Computed values

the second intermediate in the aqueous cleavage of the Ti-O bond of Ti(OH)3-OTi(OH)3 (a cluster model of TiO2) by oxalic acid, 3 further explicit waters, etchant at 1 mol/L, a path on which the metal first binds the new group; at this point: with the bond whole and a new group other than water on the metal by B3LYP-D4/C-PCM -> Ti-O distance (bond to the leaving group) 1.861 Å